{"formula": "beta-silicon nitride", "case": "oxygen at the nitrogen position, 2c (on the threefold axis) N site, charge -1", "xc": "DFT-r2SCAN", "on-site force constant of O (softest direction) [eV/Å²]": 7.4, "on-site force constant of O (intermediate direction) [eV/Å²]": 16.2, "on-site force constant of O (stiffest direction) [eV/Å²]": 48.1}
{"formula": "C", "sg": "Fd-3m", "case": "O on C's site, charge +1, 1 unpaired electron", "xc": "DFT-PBEsol", "remark": "from a small supercell, whose images affect the defect strongly", "on-site force constant of O (softest direction) [eV/Å²]": 17.8, "on-site force constant of O (intermediate direction) [eV/Å²]": 23.0, "on-site force constant of O (stiffest direction) [eV/Å²]": 23.0}
{"formula": "wurtzite indium nitride", "sg": "P6_3mc", "case": "oxygen at the nitrogen position, charge +1", "xc": "DFT-r2SCAN", "on-site force constant of O (softest direction) [eV/Å²]": 8.2, "on-site force constant of O (intermediate direction) [eV/Å²]": 8.4, "on-site force constant of O (stiffest direction) [eV/Å²]": 8.4}
{"formula": "zinc-blende aluminum arsenide", "sg": "F-43m", "case": "oxygen interstitial, charge -2", "xc": "DFT-PBEsol", "on-site force constant of O (in any direction) [eV/Å²]": 9.5}